Computed values

Si(100)-(2×1):H with one H per dimer atom, bis(cyclopentadienyl)nickel adsorbed, slab cell with a surface area of 1.18 nm²
functional: r2SCAN+rVV10
shortest distance from the molecule's Ni to the surface's H: 3.28 Å